Simulation summary

* TiSiC2 (P3m1), P3m1 order with 12% unlike pairs: GGA-PBE (remark: doubtful: it includes the strain energy of another functional's geometry) energy relative to the P63mc ordering -56.28 meV/atom